interstitial H in amorphous In-Ga-Zn oxide (In:Ga:Zn = 1:3:2), 168-atom sample no. 2
functional: DD-PBE0 + transition-state theory with r²SCAN prefactors
remark: a learned potential made the glass; the activation energy is too high, to judge by measurements
activation energy for defect diffusion (charge +1, 100–400 °C): 1.38 eV
common logarithm of the pre-exponential diffusion constant D₀ in cm² s⁻¹, charge state +1, 100 to 400 °C: -0.7

amorphous SiO2 with a surface OH density of 4.1 nm⁻², C atom (in a molecule with no bond to the surface; bonded to 2 C and 2 Co) of intact adsorbed dicobalt hexacarbonyl tert-butylacetylene, coverage 0.69 per nm²
functional: HSE06 ΔSCF on r²SCAN+rVV10 geometries
remark: its lab check passed, but had no case like this; one small patch, and a learned potential made the glass; the surface is metastable, as it has a lower form
carbon 1s ionisation energy referred to the adsorbate-free surface's vacuum level after calibration against a single measured line: 289.68 eV

the aqueous equilibrium [MoOCl(OH)3(H2O)]⁻ ⇌ [MoO2Cl(OH)2]²⁻ + H2O + H⁺
functional: ωB97M-V/SMD//B3LYP-D4 with no outer waters and a literature proton hydration energy
remark: this method missed its lab check; the method's mean absolute error on like measurements is 4.1 log units
ionisation constant pKa at 25 °C: 12.7
standard reaction Gibbs energy at 25 °C: 72.3 kJ/mol

short-circuited Pd(111)/Hf0.5Zr0.5O2(001)/Pd(111) capacitor with a polar Pca2_1 film, 8 cation planes thick, ordered alloy, fcc Pd strained to fit the film, abrupt single-domain model, polarization counted from cubic fluorite
functional: PBEsol on r²SCAN+rVV10 geometries
remark: not checked against measurements; the electrode is strained by up to 5.4%
electric field in the film perpendicular to the interfaces (positive in the polarisation direction): 1.7 MV/cm

orthorhombic Pbcn HfO2, clamped to the polar phase's (101) plane at +1% biaxial strain, in its own lowest orientation
functional: r²SCAN+rVV10
remark: not checked against measurements
shortest edge length of the pseudo-cubic unit cell: 5.069 Å
length of the middle pseudocubic axis: 5.122 Å
longest pseudocubic lattice parameter: 5.527 Å

β-Si3N4(0001) with 6.0 Cl and 6.0 NH per nm², surface Cl atom (bonded to Si; level with the surface's top heavy atom; one of 9 alike)
functional: r²SCAN on r²SCAN+rVV10 geometries
Bader charge on Cl in the ground state: -0.76 e
net Bader charge of the core-ionized chlorine atom, core-hole charge included: 0.01 e

Ti(cyclo[CCHCHCHCH])Cl3 adsorbed on Al-terminated Al3Ti(110)
functional: optB88-vdW//rev-vdW-DF2
remark: the same calculation in rev-vdW-DF2 missed its lab check
formation energy w.r.t. Ti(s) + CH4(g) + HCl(g) + H2(g): -0.42 eV

reaction Zr(CH3)* → Zr(CH2)* + H* on Si-terminated ZrSi2(021) (axes c < a < b)
functional: harmonic transition-state theory on r²SCAN+rVV10//rev-vdW-DF2
remark: the same calculation in rev-vdW-DF2 missed its lab check on barriers; the barrier may be too low, as DFT didn't follow the whole path
log10 of the forward rate coefficient in s⁻¹ at 200 °C: 0.3
log10 of the forward rate coefficient in s⁻¹ at 300 °C: 2.1
log10 of the forward rate coefficient in s⁻¹ at 400 °C: 3.5
log10 kb (s⁻¹ per site, unit coverages) at 300 °C: 1.8